Ba2TiNbO6 [P4/mmm], neutral Ti interstitial, 30-atom cell, from the pure elements
functional: SevenNet-0 (machine-learned potential)
formation energy E_f: 4.05 eV

YNbO₄ [P2/c], zirconium incorporated on the niobium sublattice, 1 in 4
functional: r2SCAN
total spin moment per cell: 1 μ_B
max. atomic spin moment ms: 0.241 μ_B

NiCu₃ [I4/mmm]
functional: HSE06
DOS within ~0.2 eV of EF: 0.242 states/eV per atom

GaSiO3 [P-31m], (10-11) surface, 10.1 Å film
functional: HSE06
calculated energy band gap: 4.77 eV